[HSE06 hybrid DFT] KNaW2O6 (P4/mmm): theoretical band gap = 0.0 eV
[r2SCAN meta-GGA] cesium borohydride (CsBH4) (F-43m, #216): theoretical band gap = 6.1 eV
[DD-r²SCANH with spin-orbit coupling] ZnWS4 (zinc tungsten sulfide) (I-4, #82): theoretical band gap = 1.7 eV
[r2SCAN meta-GGA] strontium hexafluorotitanate (SrTiF6) (I4/m, #87): theoretical band gap = 5.5 eV
[r2SCAN meta-GGA] Cr2Cu2MnSr3W (P-3m1, #164): theoretical band gap = 0.0 eV
[r2SCAN meta-GGA] Nd2TiVO6 (neodymium titanium vanadium oxide) (I4/m, #87) (remark: 4f levels left out): theoretical band gap = 0.0 eV
[r²SCAN+rVV10] WRh3As5 (tungsten rhodium arsenide) (C2/m, #12): theoretical band gap = 0.0 eV
[r²SCAN+U] MnIr2O5 (manganese iridium oxide) (P63/mmc, #194): theoretical band gap = 0.0 eV